compound; system; functional; remark; Fermi level below the valence band edge (undoped host with as many holes in rigid bands) [eV]; density of states at the Fermi level (undoped host with as many holes in rigid bands) [per eV per cm³]
W-site-doped 2H-WS2 (P63/mmc) with an atomic ratio V/(W + V) of 4.17% (7.7×10²⁰ cm⁻³); bulk layered structure, periodically repeated neutral impurities, r2SCAN+rVV10 lattice of the pure host, spin-orbit coupling not included; HSE06 on r2SCAN+rVV10 geometries; not checked against measurements; 0.454; 2.9e+21